Al2Si2S5O [Cm, no. 8] was studied in HSE06, where its K_0 equals 84 GPa.
Ti6AlSnC2 [Fm-3m, no. 225] was studied in PBEsol, where its K_0 equals 163 GPa.
Within PET-OMat-S (machine-learned potential), CaLi4AsP [P2/m, no. 10] is found to have a K_0 of 42 GPa.
Cr12Ga2Sn [I4/m] was studied in MACE-MPA-0 (machine-learned potential), where its K_0 equals 165 GPa.
Y3Cu4Si2Ge2 [Cm, no. 8] was studied in SevenNet-0 (machine-learned potential), where its K_0 equals 106 GPa.
Within PET-MAD-S 1.6 (machine-learned potential), Sr4In2Ga [R-3m] is found to have a K_0 of 25 GPa.
Ta3Mo3C4N2 [P2] was studied in r2SCAN, where its K_0 equals 347 GPa.
MgNbZn2 [P4/mmm] was studied in PBEsol, where its K_0 equals 99 GPa.